Calculated properties

At the DFT-r2SCAN level, tetragonal Li4RuH5(110) (I4/m) shows a WF of 1.13 eV.